BaCu<sub>8</sub>Mg<sub>2</sub>V<sub>6</sub>O<sub>26</sub> (space group Pm, monoclinic) by DFT (r2SCAN) -> nearest neighbours (V–O) 1.65 Å, nearest neighbours (Cu–O) 1.89 Å, nearest neighbours (Mg–O) 2.00 Å, nearest neighbours (Ba–O) 2.68 Å